Task: estimate the GGA-PBEsol result for BaCo2SbAs (space group No. 107).
Answer: min. optical phonon freq. at Γ (imag. as negative) 92.61 1/cm